{"formula": "bare θ-TaN(0001), ending in Ta", "case": "surface Ta atom (bonded to H and 3 N, and to N and C of the adsorbate; level with the adsorbate-free surface's top heavy atom; one of 2 alike) beside reacted SiMe2(NMe2)2 (split into C4H12NSi (on Ta) and C2H6N (on Ta)), coverage 1.12 per nm²", "xc": "r2SCAN ΔSCF on r2SCAN+rVV10 geometries", "remark": "its lab check passed, but had no case like this; the surface is metastable, as it has a lower form; other products may be lower", "ΔBE(Ta 4f7/2) vs. the substrate peak [eV]": -0.59, "Ta 4f7/2 CLS in the initial-state approximation, relative to the substrate peak [eV]": -0.18, "screening component of the substrate-referenced tantalum 4f7/2 binding-energy shift [eV]": -0.41}
{"formula": "hydroxylated monoclinic HfO₂ (-111) facet with 2.3 terminal OH and 2.3 μ-OH groups per nm²", "case": "Ta atom (in C16H40N4Ta; bonded to 4 N, and to O of the surface) of reacted Ta(NtBu)(NEt2)3 (turned into C16H40N4Ta (with H from the slab, on O)), 0.57 nm⁻² coverage", "xc": "r2SCAN ΔSCF on r2SCAN+rVV10 geometries", "remark": "not checked against measurements; other products may be lower; less sure for a transition metal in a compound", "core-level Ta 4f7/2 binding-energy shift (relative to Ta bonded to 4 N in gaseous Ta(NtBu)(NEt2)3) [eV]": 0.42, "initial-state part of the Ta 4f7/2 shift (relative to Ta bonded to 4 N in gaseous Ta(NtBu)(NEt2)3) [eV]": 1.21, "final-state (screening) part of the Ta 4f7/2 shift (relative to Ta bonded to 4 N in gaseous Ta(NtBu)(NEt2)3) [eV]": -0.79}